Simulation summary

GGA-PBE predicts that an isolated sheet of WReO6 (isotropic in-plane strain of +2.4%) (remark: doubtful) has a density of electronic states g(E) within roughly 0.2 eV on either side of the Fermi level of 0.264 states/eV per atom.
r²SCAN predicts that TaTiSi2 [R-3m] has a density of electronic states g(E) within roughly 0.2 eV on either side of the Fermi level of 0.548 states/eV per atom and an average electron speed at the Fermi level of 4.510 10⁵ m/s.
rSCAN predicts that Nb4P2O [P-6m2] (at 2 gigapascals) has a density of electronic states g(E) within roughly 0.2 eV on either side of the Fermi level of 0.440 states/eV per atom.
r²SCAN predicts that Ru2CoNiAl4 [Cmmm] (ε_biax = -1% in the (001) plane) has a density of electronic states g(E) within roughly 0.2 eV on either side of the Fermi level of 0.428 states/eV per atom, a strain energy per atom of 3.035 meV atom⁻¹ and a mean in-plane stress (negative in compression) of -3.754 GPa.
WC gives TaC [P63/mmc] a density of electronic states g(E) within roughly 0.2 eV on either side of the Fermi level of 0.433 states/eV per atom and an average electron speed at the Fermi level of 6.215 10⁵ m/s.
GGA-PBE predicts that HfZr4C2N3 [R-3m] (+1.2% uniaxial strain along [0001]) has a density of electronic states g(E) within roughly 0.2 eV on either side of the Fermi level of 0.252 states/eV per atom, a strain energy per atom of 2.071 meV atom⁻¹ and a uniaxial tensile stress (negative in compression) of 4.482 GPa.
GGA-PBE gives MgBa6Sc [P-6m2] (at the lattice parameters of NaBa6Sc) a density of electronic states g(E) within roughly 0.2 eV on either side of the Fermi level of 2.089 states/eV per atom.
GGA-PBEsol gives Eu2Sc2CAs2 [P-6m2] (remark: doubtful) a density of electronic states g(E) within roughly 0.2 eV on either side of the Fermi level of 0.964 states/eV per atom and a spin polarisation of the electronic states near the Fermi level of 90.91 %.